1. low-density amorphous InGaZnO4 (5.53 g/cm³), In atom (with a share of the trapped electrons; neighbours O at 2.14, 2.14, 2.31 and 2.58 Å; H at 2.31 Å; nearest metal Zn at 2.60 Å; 2.27 Å from the defect) at an O vacancy holding one H (charge -1; as H on metal; the missing O was bonded to 1 In and 2 Ga; nearest metals Ga at 1.6 Å, In at 2.3 Å, Ga at 2.6 Å, Zn at 3.5 Å and Ga at 3.5 Å): HSE06 ΔSCF on r²SCAN geometries (remark: not checked against measurements; a learned potential made the glass; metals trap two of the electrons, and in HSE06 such forms are almost never as stable as charge +1; includes a lasting rearrangement of the glass; without the cell's charged background, about 0.2 eV higher per unit of positive charge) core-level In 3d binding-energy shift (relative to its element's mean in the defect-free film) -0.51 eV
2. amorphous Al2O3 with 7.2 OH per nm², bis(cyclopentadienyl)dihydridomolybdenum adsorbed on a full inhibitor layer of acetic acid (bound by AcOH + OH* → C2H3O2* + H2O; 5.4 per nm²), less one molecule per cell,, 1.11 nm² cell: r²SCAN+rVV10 (remark: one patch of a glass that a learned potential made; the reference layer relaxed to a lower form; the slab has a lower form) shortest distance from the molecule's Mo to an inhibitor's H 2.86 Å, height of the precursor's Mo above the undisturbed layer's top heavy atom 0.3 Å, net Bader charge of the adsorbed molecule 0.03 e
3. gaseous PtOF, name: fluorooxoplatinum: r²SCAN-D4//ωB97X-D3(BJ) (remark: not checked against measurements; a ground state's spin is unsure) vertical ionization energy 10.82 eV, adiabatic ionization energy 10.69 eV, vertical electron affinity 3.61 eV, adiabatic electron affinity 3.63 eV
4. dehydrated amorphous SiO2 surface exposing strained silicon atoms and bearing 1.4 free OH groups per square nanometer, F atom (in ClF; bonded to Cl) of reacted ClF3 (split into ClFO (with O from the slab, with no bond to the surface) and 2 × F (on Si)), adsorbate coverage of 0.69 per nm²: PBEsol ΔSCF on r²SCAN+rVV10 geometries (remark: not checked against measurements; one small patch, and a learned potential made the glass; the surface is metastable, as it has a lower form; other products may be lower; less sure, as electrons probably drifted into a level that the hole pulls down) core-level F 1s binding-energy shift (relative to F bonded to Cl in gaseous ClF3, the mean over its unlike such atoms) -0.59 eV
5. near-interfacial V_O in an amorphous HfO2/Al2O3 bilayer, both layers amorphous, 1.7 Å from interface 2 in a-HfO2, coordinated by 1 Al and 2 Hf, EF at the a-HfO2 VBM, chemical potential referenced to O2 molecules: HISS (remark: one site in one model; includes a wider rearrangement of the stack; the carrier is trapped on other atoms nearby; not converged with the cell's size; not checked against measurements) formation energy (charge +1) 1.40 eV
6. carbon-bridged OSG (SiCOH) with bridging CH2:O = 1:3 (model Si32C16O48H32), reaction Si-O + HBr → Si-Br + H-O of one molecule with one Si-O bond, single typical site: bond length 1.62 Å, Si under attack with 4 O neighbors, departing O with 2 Si neighbors and a bond angle of 136°: r²SCAN on r²SCAN+rVV10 geometries (remark: the same calculation in r2SCAN+rVV10 missed its lab check on reaction energies; the glass is a bond-switching model; the attacked bond doesn't fully break) reaction energy (from the free gas and the empty glass, negative if favourable) 1.51 eV
7. interstitial hydrogen in an a-ZrO2 stack contacted on both sides by TiN(001) electrodes, with an O excess of 5.2 nm⁻², 8.1 Å off the electrode's outermost plane at interface 1, located in a-ZrO2, 8.6×10¹³ per cm²: HSE (remark: one site in one model) charge state at the electrode's Fermi level 1 e, number of Bader electrons that the electrode gains from the defect 0.35, length of the H atom's shortest bond, to O 0.970 Å, Bader charge of the H atom 0.58 e
8. the reaction C2H4* → CH2CH* + H* on Si-terminated PtSi(011) (axes b < a < c): rev-vdW-DF2 (remark: not checked against measurements) reaction energy (each species adsorbed separately) 0.42 eV
9. the gas-phase dissociative ionization e⁻ + SeBr3 → SeBr2⁺ + Br + 2 e⁻: B2GP-PLYP-D3(BJ)//ωB97X-D3(BJ) (remark: not checked against measurements) thermochemical threshold energy at 0 K 9.60 eV
10. the gas-phase reaction Si(CH3)3(N(CH3)2) + Si(OCH3)(OSiH3)3 → Si(CH3)3(OCH3) + Si(OSiH3)3(N(CH3)2), second reactant: a molecular model of a methoxy group; surface modeled: silica: transition-state theory with Eckart tunneling on ωB97M-V//ωB97X-D3(BJ) (remark: not checked against measurements; part of the path wasn't followed, so the barrier may be higher) log10 of the rate constant in cm³ molecule⁻¹ s⁻¹ (100 °C, high-pressure limit) -29.1, log10 of the rate constant in cm³ molecule⁻¹ s⁻¹ (200 °C, high-pressure limit) -27.1, log10 of the rate constant in cm³ molecule⁻¹ s⁻¹ (300 °C, high-pressure limit) -25.7, log10 of the rate constant in cm³ molecule⁻¹ s⁻¹ (400 °C, high-pressure limit) -24.7
11. clean Ru(0001) surface, N atom (bonded to 2 C, and to Ru of the surface) of intact adsorbed pyridine, adsorbate coverage of 0.99 per nm²: r²SCAN on r²SCAN+rVV10 geometries Bader charge of N (ground state) -1.20 e, Bader charge of N (with the core hole, counting its charge) -1.19 e, adsorbate's gain of Bader electrons with the core hole (which overstates the charge transfer) 0.85
12. vacancy of Hf beside a vacancy of S in free-standing monolayer 1T-HfS2: r²SCAN+rVV10 (remark: not checked against measurements) formation energy when neutral (from hcp Hf and α-S) 8.64 eV, formation energy when neutral (Hf-rich) 6.03 eV, formation energy when neutral (S-rich) 3.43 eV
13. NO on H-terminated Si0.5Ge0.5(100)-(2×1), with one H per dimer atom, coverage 0.82 per nm², reacted: its N on 1 Ge and 1 Si, inserted into a surface bond, and in the surface 1 Ge-Si bond opened: r²SCAN+rVV10 (remark: not checked against measurements; one random arrangement of the alloy; other products may be lower) reactive adsorption energy from the gas (negative if exothermic) -1.10 eV
14. purple plague (space group Fm-3m, No. 225), cleavage on the (111) plane, fluorite structure, cleaved between atomic layers 1.73 Å apart, both surfaces Al-terminated: r²SCAN rigid separation energy (at a rigid opening of 0.15 Å) 0.087 J/m², rigid separation energy (at a rigid opening of 0.3 Å) 0.286 J/m², rigid separation energy (at a rigid opening of 0.45 Å) 0.535 J/m², rigid separation energy (at a rigid opening of 0.49 Å) 0.605 J/m², rigid separation energy (at a rigid opening of 0.6 Å) 0.781 J/m², rigid separation energy (at a rigid opening of 0.8 Å) 1.112 J/m²
15. iridium (space group Fm-3m, No. 225), Nb on Ir's site at the 1/2⟨110⟩ 60° dislocation, Burgers vector b = 1/2⟨110⟩, ξ = ⟨110⟩, glide on (111), linear defect density of 1 per 8.1 Å: r²SCAN on PBEsol geometries (remark: this method missed its lab check in other metals) binding energy to the dislocation (positive if they attract) 0.61 eV
16. Co(acac)2 on an unpassivated Cu(111) surface, molecular adsorption, coverage 0.67 nm⁻²: r²SCAN+rVV10 net Bader charge on the adsorbate -0.22 e, work function change on adsorption -1.23 eV, magnitude of the adsorbate's Hirshfeld spin moment 0.60 μB